Calculated properties

Ag3SiP7 (space group P2_1/m, monoclinic)
functional: r2SCAN
elastic tensor component C44: 31.2 GPa
elastic tensor component C55: 25.0 GPa
elastic tensor component C66: 53.0 GPa
elastic tensor component C15: 13.1 GPa
elastic tensor component C25: -11.8 GPa
elastic tensor component C35: 3.2 GPa

TlGdCu2F8 (space group I422, tetragonal)
functional: r2SCAN+U
Gd magnetic moment: 6.89 Bohr magnetons
Cu magnetic moment: 0.79 Bohr magnetons
F magnetic moment: 0.05 Bohr magnetons

C10H18F6N4Si (space group P21/c)
functional: r2SCAN+rVV10
energy separation between the two highest valence bands: 0.00 eV

Tl2Cu2SeS3 (space group C2, monoclinic)
functional: r2SCAN
occupied Se 4p band center relative to the Fermi level: -3.43 eV
S 3p electron count per atom (filled states): 4.7
occupied S 3p band center relative to the Fermi level: -3.87 eV

GaF3 (gallium fluoride) (space group Pnma, orthorhombic)
functional: r2SCAN
ΔHf: -2.90 eV atom⁻¹
measured: GaF3 (R-3c): formation enthalpy -1174.9 kJ/mol (298 K)

NiSc6Se5 (space group C2/m, monoclinic)
functional: r2SCAN
(ρλ)_max (worst transport axis): 85.6 ×10⁻¹⁶ Ω m²

Rb2HgV2O7 (space group R-3m)
functional: r2SCAN shifted to the HSE06 gap
RI at 589 nm (polarization ⊥ c): 1.90
refractive index for 589 nm light polarised parallel to the c-axis: 1.82

La7CoPt4 (space group Cm, monoclinic)
functional: r2SCAN
average La Bader charge: 1.29 e
average Co Bader charge: -1.55 e
average Pt Bader charge: -1.87 e

LaCu2In2 (space group I4/mmm)
functional: r2SCAN
shortest Cu–Cu bond length: 2.42 Å
shortest Cu–In bond length: 2.71 Å
shortest La–Cu bond length: 3.30 Å

AgSc2PuO8 (space group C2/m, monoclinic)
functional: r2SCAN
Pu-site μ_spin magnitude (incl. SOC): 0.94 Bohr magnetons

Y2Zn6Ge3 (space group P-62m, hexagonal)
functional: r2SCAN
ε1 at 633 nm: 18
imaginary part of the dielectric function at 633 nm: 39

Mg3Pd7P4 (space group C2/m, monoclinic)
functional: r2SCAN
unscreened intraband plasma energy: 3.47 eV
minimum unscreened ħω_p over polarizations: 2.82 eV
lowest bulk plasmon energy: 18.12 eV
localised surface plasmon Q factor (−ε1/ε2) for 633 nm light: 0.11
opaque-surface solar absorptance α_sol: 45 %
fraction of daylight transmitted by a 10-nm-thick film: 37 %